Calculations on the (11$\bar{2}$0) surface of rhombohedral ordered In$_{0.2}$Ga$_{0.8}$P$_{0.6}$As$_{0.4}$ (space group #160) (8.0 Å thick) with DFT-PBE yield a surface energy per unit area of 0.54 J m⁻².
As measured, bulk LiTaO3 (R3c) has a smallest direct gap of 4.9 eV (298 K). With AM05, we obtain for the (11$\bar{2}$0) surface of ilmenite-type lithium tantalate (10.5 Å thick) a calculated direct band gap of 4.151 eV.
With PBE+D3(BJ), we obtain for a thin (111)-oriented layer of Ag$_{3}$In intermetallic (about 10 Å thick, with cadmium in place of the outermost silver) a DOS near E$_{F}$ (about ±0.2 eV) of 0.266 states/eV per atom.
With DFT-PBEsol, we obtain for a neutral Si-site vacancy (VSi) (site 7 of 7) in monoclinic ordered W$_{0.75}$Mo$_{0.25}$Ge$_{0.25}$Si$_{1.75}$ (space group #8) (36-atom simulation cell) an average outward movement of the atoms coordinating the defect site of -0.029 Å and a maximum change in position of a host atom of 0.144 Å.